ScPt3Ga2 in P63/mmc by r2SCAN meta-GGA -> interband ε2 at 3 eV 15, interband ε2 at 5 eV 9.3
Al9Pt2La in I41/amd by r2SCAN meta-GGA -> interband ε2 at 0.5 eV 96, interband ε2 at 0.75 eV 77, interband ε2 at 1 eV 63, interband ε2 at 1.25 eV 48, interband ε2 at 1.5 eV 37, interband ε2 at 2 eV 27
PdRu5Ta6 in Immm by r2SCAN meta-GGA -> interband ε2 at 3 eV 23, interband ε2 at 5 eV 14
SrIn in Cmcm by r2SCAN meta-GGA -> interband ε2 at 0.5 eV 12, interband ε2 at 0.75 eV 14, interband ε2 at 1 eV 19, interband ε2 at 1.25 eV 20, interband ε2 at 1.5 eV 24, interband ε2 at 2 eV 15
GaIrRhNb in I-4m2 by r2SCAN meta-GGA -> interband ε2 at 0.5 eV 45, interband ε2 at 0.75 eV 34, interband ε2 at 1 eV 28, interband ε2 at 1.25 eV 27, interband ε2 at 1.5 eV 27, interband ε2 at 2 eV 23
Zn23Zr6B in Fm-3m by r2SCAN meta-GGA -> interband ε2 at 3 eV 19, interband ε2 at 5 eV 8.5
Sc3PtIn3Ge2 in P-62m by r2SCAN meta-GGA -> interband ε2 at 0.5 eV 19, interband ε2 at 0.75 eV 14, interband ε2 at 1 eV 16, interband ε2 at 1.25 eV 20, interband ε2 at 1.5 eV 23, interband ε2 at 2 eV 24
PdRhSi2 in Pmc21 by r2SCAN meta-GGA -> interband ε2 at 0.5 eV 20, interband ε2 at 0.75 eV 12, interband ε2 at 1 eV 9.0, interband ε2 at 1.25 eV 12, interband ε2 at 1.5 eV 14, interband ε2 at 2 eV 14
SrCa2Mg2In2 in R-3m by r2SCAN meta-GGA -> interband ε2 at 3 eV 10, interband ε2 at 5 eV 3.3
SnIn5Y6 in Immm by r2SCAN meta-GGA -> interband ε2 at 3 eV 11, interband ε2 at 5 eV 5.8
Nb2W3Mo6 in C2/m by r2SCAN meta-GGA -> interband ε2 at 0.5 eV 59, interband ε2 at 0.75 eV 36, interband ε2 at 1 eV 38, interband ε2 at 1.25 eV 34, interband ε2 at 1.5 eV 32, interband ε2 at 2 eV 28
Y4Bi2SbAs in P2/m by r2SCAN+rVV10 -> interband ε2 at 3 eV 14, interband ε2 at 5 eV 10
In2Mg2Ba in I4/mmm by r2SCAN meta-GGA -> interband ε2 at 0.5 eV 27, interband ε2 at 0.75 eV 17, interband ε2 at 1 eV 15, interband ε2 at 1.25 eV 16, interband ε2 at 1.5 eV 18, interband ε2 at 2 eV 18
AlAgTa in P21/m by r2SCAN meta-GGA -> interband ε2 at 0.5 eV 36, interband ε2 at 0.75 eV 27, interband ε2 at 1 eV 21, interband ε2 at 1.25 eV 20, interband ε2 at 1.5 eV 20, interband ε2 at 2 eV 24
Pt2NiMg3 in Cmmm by r2SCAN meta-GGA -> interband ε2 at 3 eV 9.1, interband ε2 at 5 eV 5.1
PdMo5V6 in Immm by r2SCAN meta-GGA -> interband ε2 at 0.5 eV 141, interband ε2 at 0.75 eV 87, interband ε2 at 1 eV 77, interband ε2 at 1.25 eV 57, interband ε2 at 1.5 eV 41, interband ε2 at 2 eV 30
Sc6GeTe5 in C2/m by r2SCAN meta-GGA -> interband ε2 at 0.5 eV 39, interband ε2 at 0.75 eV 21, interband ε2 at 1 eV 8.6, interband ε2 at 1.25 eV 6.1, interband ε2 at 1.5 eV 5.2, interband ε2 at 2 eV 5.9
BaLi4 in P63/mmc by r2SCAN meta-GGA -> interband ε2 at 0.5 eV 94, interband ε2 at 0.75 eV 39, interband ε2 at 1 eV 22, interband ε2 at 1.25 eV 13, interband ε2 at 1.5 eV 7.4, interband ε2 at 2 eV 3.7
InRh2 in Pnma by r2SCAN meta-GGA -> interband ε2 at 3 eV 12, interband ε2 at 5 eV 6.1
SrMoMnP2 in I-4m2 by r2SCAN meta-GGA -> interband ε2 at 0.5 eV 20, interband ε2 at 0.75 eV 24, interband ε2 at 1 eV 24, interband ε2 at 1.25 eV 14, interband ε2 at 1.5 eV 12, interband ε2 at 2 eV 14
Ba2CaPt2 in P4/mbm by r2SCAN meta-GGA -> interband ε2 at 0.5 eV 34, interband ε2 at 0.75 eV 26, interband ε2 at 1 eV 19, interband ε2 at 1.25 eV 15, interband ε2 at 1.5 eV 12, interband ε2 at 2 eV 9.0
AgIr2Sc4 in R-3m by r2SCAN meta-GGA -> interband ε2 at 0.5 eV 31, interband ε2 at 0.75 eV 27, interband ε2 at 1 eV 16, interband ε2 at 1.25 eV 21, interband ε2 at 1.5 eV 20, interband ε2 at 2 eV 16
Zn4PdNi3 in R-3m by r2SCAN meta-GGA -> interband ε2 at 0.5 eV 35, interband ε2 at 0.75 eV 21, interband ε2 at 1 eV 17, interband ε2 at 1.25 eV 17, interband ε2 at 1.5 eV 17, interband ε2 at 2 eV 13
Hf2Mo3Si in P63/mmc by r2SCAN meta-GGA -> interband ε2 at 3 eV 22, interband ε2 at 5 eV 9.2
chromium diboride in P63/mmc by r2SCAN meta-GGA -> interband ε2 at 0.5 eV 34, interband ε2 at 0.75 eV 53, interband ε2 at 1 eV 23, interband ε2 at 1.25 eV 30, interband ε2 at 1.5 eV 28, interband ε2 at 2 eV 14
Zn2EuP2 in P-3m1 by r2SCAN meta-GGA -> interband ε2 at 0.5 eV 8.3, interband ε2 at 0.75 eV 5.8, interband ε2 at 1 eV 5.8, interband ε2 at 1.25 eV 3.1, interband ε2 at 1.5 eV 2.5, interband ε2 at 2 eV 3.4
AlVTi2C in P4/mmm by r2SCAN meta-GGA -> interband ε2 at 0.5 eV 45, interband ε2 at 0.75 eV 29, interband ε2 at 1 eV 28, interband ε2 at 1.25 eV 24, interband ε2 at 1.5 eV 21, interband ε2 at 2 eV 21
Ho3InN in Pm-3m by r2SCAN meta-GGA -> interband ε2 at 3 eV 14, interband ε2 at 5 eV 8.6
Sr2Pt4In3Ga in P-4m2 by r2SCAN meta-GGA -> interband ε2 at 3 eV 7.3, interband ε2 at 5 eV 4.9
CuRhTi in Pnma by r2SCAN meta-GGA -> interband ε2 at 0.5 eV 62, interband ε2 at 0.75 eV 43, interband ε2 at 1 eV 41, interband ε2 at 1.25 eV 34, interband ε2 at 1.5 eV 26, interband ε2 at 2 eV 25
Ba3Pd7Al2 in R-3m by r2SCAN meta-GGA -> interband ε2 at 0.5 eV 69, interband ε2 at 0.75 eV 31, interband ε2 at 1 eV 22, interband ε2 at 1.25 eV 15, interband ε2 at 1.5 eV 20, interband ε2 at 2 eV 15
La4GeBiSe2 in P2/m by r2SCAN+rVV10 -> interband ε2 at 0.5 eV 1.5, interband ε2 at 0.75 eV 0.90, interband ε2 at 1 eV 3.3, interband ε2 at 1.25 eV 6.8, interband ε2 at 1.5 eV 8.8, interband ε2 at 2 eV 6.7